{"compound": "clean (001) face of HfO2 in the monoclinic phase", "system": "Cl atom (in ClF; bonded to F, and to O of the surface) of reacted ClF3 (split into ClF (on O) and 2 × F (on Hf)), coverage 0.95 per nm²", "method": "PBEsol ΔSCF on r2SCAN+rVV10 geometries", "remark": "not checked against measurements; the surface is metastable, as it has a lower form; other products may be lower; less sure, as electrons probably drifted into a level that the hole pulls down", "core-level Cl 2p3/2 binding-energy shift (relative to Cl bonded to 3 F in gaseous ClF3) [eV]": -3.39}
{"compound": "dimerized Si(100) (2×1) fully covered by OH/H pairs, one per dimer, with the OH groups in line along one side of the row", "system": "Cl atom (in Cl4Si2; bonded to Si; one of 4 alike) of the adsorbed product of the step O-H* + O-Si(SiCl3)Cl2* → (O)2Si(SiCl3)Cl* + HCl (earlier: Si2Cl6 binds at O-H and loses Cl as HCl; SiCl3 = trichlorosilyl), coverage 0.85 per nm²", "method": "r2SCAN ΔSCF on r2SCAN+rVV10 geometries", "remark": "not checked against measurements; the surface is metastable, as it has a lower form; the product may have lower forms", "core-level Cl 2p3/2 binding-energy shift (relative to Cl bonded to Si in gaseous Si2Cl6) [eV]": -1.63, "initial-state part of the Cl 2p3/2 shift (relative to Cl bonded to Si in gaseous Si2Cl6) [eV]": -0.73, "final-state (screening) part of the Cl 2p3/2 shift (relative to Cl bonded to Si in gaseous Si2Cl6) [eV]": -0.90}
{"compound": "hydroxylated α-Al2O3(0001), with 15.3 bridging OH per nm²", "system": "Cl atom (in Cl2Si; bonded to Si; accepting an H bond from O; Cl-Si 2.19 Å) of the adsorbed product of the step O-H* + O-SiCl3* → (O)2SiCl2* + HCl (earlier: SiCl4 binds at O-H and loses Cl as HCl), coverage 0.73 per nm²", "method": "r2SCAN ΔSCF on r2SCAN+rVV10 geometries", "remark": "not checked against measurements; the product may have lower forms", "core-level Cl 2p3/2 binding-energy shift (relative to Cl bonded to Si in gaseous SiCl4) [eV]": -3.32, "initial-state part of the Cl 2p3/2 shift (relative to Cl bonded to Si in gaseous SiCl4) [eV]": -2.18, "final-state (screening) part of the Cl 2p3/2 shift (relative to Cl bonded to Si in gaseous SiCl4) [eV]": -1.14}
{"compound": "pristine ruthenium (0001) substrate", "system": "Cl atom (bonded to Si) of intact adsorbed SiMeCl3, coverage 0.99 per nm²", "method": "RPBE ΔSCF on r2SCAN+rVV10 geometries", "remark": "not checked against measurements; at best metastable, as a reacted form is lower; the hole is probably overscreened in this small cell; a charge-transfer final state, so the main line may lie higher", "core-level Cl 2p3/2 binding-energy shift (relative to Cl bonded to Si in gaseous SiMeCl3, after adding the adsorbate-free surface's work function) [eV]": -0.72}
{"compound": "Si0.5Ge0.5(100) with all dimers as OH–Si–Ge–H, alternating in orientation along the row", "system": "Cl atom (bonded to Si of the surface) of reacted ClF3 (split into Cl (on Si) and 3 × F (on Si)), coverage 0.82 per nm²", "method": "HSE06 ΔSCF on r2SCAN+rVV10 geometries", "remark": "not checked against measurements; one random arrangement of the alloy; other products may be lower", "core-level Cl 2p3/2 binding-energy shift (relative to Cl bonded to 3 F in gaseous ClF3) [eV]": -8.73}
{"compound": "hydroxylated wurtzite ZnO(0001), with 5.6 bridging OH per nm²", "system": "Cl atom (in Cl4Ta; bonded to Ta; Cl-Ta 2.33 Å; one of 2 alike) of reacted TaCl5 (split into Cl4Ta (on O and Zn) and Cl (on Zn)), coverage 0.92 per nm²", "method": "HSE06 ΔSCF on r2SCAN+rVV10 geometries", "remark": "not checked against measurements; the slab has an unscreened polarization field; other products may be lower", "core-level Cl 2p3/2 binding-energy shift (relative to Cl bonded to Ta in gaseous TaCl5, a mean over 5 such atoms) [eV]": -4.10}
{"compound": "bare cubic TaN(100), distorted", "system": "Cl atom (bonded to Ta of the surface) of adsorbed atomic Cl, coverage 0.65 per nm²", "method": "r2SCAN ΔSCF on r2SCAN+rVV10 geometries", "remark": "not checked against measurements; the thin slab distorts; the surface is metastable, as it has a lower form; the slab is probably too thin, so it may be 0.4 eV off", "core-level Cl 2p3/2 binding-energy shift (relative to Cl bonded to H in gaseous HCl, after adding the adsorbate-free surface's work function) [eV]": -5.62, "initial-state part of the Cl 2p3/2 shift (relative to Cl bonded to H in gaseous HCl, after adding the adsorbate-free surface's work function) [eV]": -2.00, "final-state (screening) part of the Cl 2p3/2 shift (relative to Cl bonded to H in gaseous HCl, after adding the adsorbate-free surface's work function) [eV]": -3.62}
{"compound": "pristine GaN (10-10) facet", "system": "Cl atom (bonded to Al, and to Ga of the surface) of intact adsorbed AlMe2Cl, coverage 1.01 per nm²", "method": "HSE06 ΔSCF on r2SCAN+rVV10 geometries", "remark": "not checked against measurements; at best metastable, as a reacted form is lower", "core-level Cl 2p3/2 binding-energy shift (relative to Cl bonded to Al in gaseous AlMe2Cl) [eV]": -0.99}